First-principles data

compound  system  method  remark  result
single Pt_Al defect in the first atomic layer of RuAl(110) (Al/Ru termination)  -  RPBE on rescaled rev-vdW-DF2 geometries  the same calculation in rev-vdW-DF2 missed its lab check on pure metals  Pt_Al defect formation energy with chemical potentials from solid Pt and solid Al 1.27 eV; solute segregation energy (zero at the corresponding site 4.2 Å deep, negative where this site is more stable) -0.40 eV
P in place of one Si atom in the top plane of the Si-terminated IrSi(011) surface  axes b < a < c  BEEF-vdW on rescaled rev-vdW-DF2 geometries  the same calculation in rev-vdW-DF2 missed its lab check on pure metals  substitution energy E_sub with PH3 gas minus 3/2 H2 as the P reservoir and solid Si as the Si reservoir -0.26 eV; solute segregation energy (zero at the corresponding site 4.5 Å deep, negative where this site is more stable) -0.46 eV
single As_Si defect in the first atomic layer of Ni/Si-terminated NiSi(010)  indexed with b < a < c  RPBE on rescaled rev-vdW-DF2 geometries  the same calculation in rev-vdW-DF2 missed its lab check on pure metals  substitution energy E_sub with AsH3 gas minus 3/2 H2 as the As reservoir and solid Si as the Si reservoir -0.83 eV; solute segregation energy (zero at the corresponding site 5.0 Å deep, negative where this site is more stable) -1.20 eV
F in place of one Ti atom 4.5 Å below the Ti(0001) surface  F relaxes off the site  r2SCAN+rVV10 on rescaled rev-vdW-DF2 geometries  the same calculation in rev-vdW-DF2 missed its lab check on pure metals; magnetic, but relaxed without spin  E_sub (F from HF(g) − ½H2(g), Ti to Ti(s)) 0.28 eV
S substituting for one Al atom at a depth of 5.5 Å in Al-terminated γ-TiAl(110)  (hkl) based on the 4-atom cell  rev-vdW-DF2  this method missed its lab check on pure metals  substitution energy ΔE_sub (S reservoir: H2S gas minus H2, Al reservoir: solid Al) 0.09 eV
substitutional F impurity at a lattice site 2.1 Å beneath the (110) surface of Mo  F does not stay on-site when relaxed  rev-vdW-DF2  this method missed its lab check on pure metals; metastable, as the impurity lies over 1 eV lower away from the site  E_sub (F from HF(g) − ½H2(g), Mo to Mo(s)) 3.62 eV; solute segregation energy (zero at the corresponding site 4.4 Å deep, negative where this site is more stable) -0.04 eV
substitutional W impurity at a lattice site 2.1 Å beneath the (111) surface of Cu  -  BEEF-vdW on rescaled rev-vdW-DF2 geometries  the same calculation in rev-vdW-DF2 missed its lab check on pure metals  W_Cu defect formation energy with chemical potentials from solid W and solid Cu 2.36 eV; solute segregation energy (zero at the corresponding site 4.1 Å deep, negative where this site is more stable) 0.12 eV
Si-terminated (112) slab of tetragonal WSi2 with B substituted at one Si site 0.5 Å below the surface  -  rev-vdW-DF2  this method missed its lab check on pure metals  substitution energy E_sub with BH3 gas minus 3/2 H2 as the B reservoir and solid Si as the Si reservoir -0.32 eV; solute segregation energy (zero at the corresponding site 4.4 Å deep, negative where this site is more stable) -0.90 eV
Cu in place of one Mo atom 3.1 Å below the Si-terminated tetragonal MoSi2(112) surface  -  r2SCAN+rVV10 on rescaled rev-vdW-DF2 geometries  the same calculation in rev-vdW-DF2 missed its lab check on pure metals  Cu_Mo defect formation energy with chemical potentials from solid Cu and solid Mo 2.68 eV; solute segregation energy (zero at the corresponding site 5.0 Å deep, negative where this site is more stable) -0.53 eV
one Br atom filling a single Si vacancy 0.6 Å beneath the Co/Si-terminated (100) facet of CoSi  Br does not stay on-site when relaxed  rev-vdW-DF2  this method missed its lab check on pure metals; the clean slab may be magnetic  E_sub (Br from HBr(g) − ½H2(g), Si to Si(s)) 0.84 eV
one S atom filling a single Ir vacancy 4.4 Å beneath the Al/Ir-terminated (110) facet of IrAl  -  RPBE on rescaled rev-vdW-DF2 geometries  the same calculation in rev-vdW-DF2 missed its lab check on pure metals  substitution energy ΔE_sub (S reservoir: H2S gas minus H2, Ir reservoir: solid Ir) 4.12 eV
one Mo atom filling a single Rh vacancy 4.3 Å beneath the Al/Rh-terminated (110) facet of RhAl  -  RPBE on rescaled rev-vdW-DF2 geometries  the same calculation in rev-vdW-DF2 missed its lab check on pure metals  Mo_Rh defect formation energy with chemical potentials from solid Mo and solid Rh 2.58 eV